First-principles data

gaseous Cu(acac)(thf), acac: acetylacetonato, thf: tetrahydrofuran | PBE0-D3(BJ) | r_min(Cu–O), centre to ligand 1.866 Å | d_max(Cu-O), center to ligand 2.091 Å | q(Cu) of the central atom, IAO 0.67 e | q(Cu) of the central atom from Bader analysis 0.69 e
gaseous Cu(hfac)2(thf), hfac: hexafluoroacetylacetonato, thf: tetrahydrofuran | PBE0-D3(BJ) | r_min(Cu–O), centre to ligand 1.935 Å | d_max(Cu-O), center to ligand 2.302 Å | q(Cu) of the central atom, IAO 1.32 e | q(Cu) of the central atom from Bader analysis 1.31 e
gaseous Cu(hfac)(NMe3), hfac: hexafluoroacetylacetonato | PBE0-D3(BJ) | r_min(Cu–O), centre to ligand 1.865 Å | d_max(Cu-O), center to ligand 2.200 Å | interatomic distance between the central copper atom and the nitrogen atom of the ligand 1.943 Å | q(Cu) of the central atom, IAO 0.65 e | q(Cu) of the central atom from Bader analysis 0.66 e